* amorphous In-Ga-Zn oxide (In:Ga:Zn = 2:1:3), Zn atom (bonded to 4 O; 2.85 Å from the defect) at an O vacancy holding two H (charge 0; as two H on metals; the missing O was bonded to 4 In; nearest metals In at 2.2 Å, In at 2.3 Å, In at 2.4 Å, In at 2.8 Å and Zn at 3.0 Å): DFT-r2SCAN (remark: not checked against measurements; a learned potential made the glass; with the core hole its sign may differ) Zn 1s BE shift (initial state only) vs. mean Zn BE of the defect-free film -0.15 eV, initial-state Zn 1s core-level shift (CLS) from the same atom's binding energy in the pristine structure -0.09 eV